* pyroxene CaCoGe<sub>2</sub>O<sub>6</sub>: r2SCAN+U electrons per atom (filled shells, Co 3d) 7.2, band centre from the valence band top (filled shells, Co 3d) -2.31 eV, electrons per atom (filled shells, Ge 4s) 0.5, band centre from the valence band top (filled shells, Ge 4s) -8.28 eV, electrons per atom (filled shells, Ge 4p) 1.0, band centre from the valence band top (filled shells, Ge 4p) -5.25 eV